{"formula": "ZrAgAl", "sg": "Cmcm", "case": "(110) surface, 9.1 Å film", "xc": "DFT-LDA", "WF [eV]": 3.17}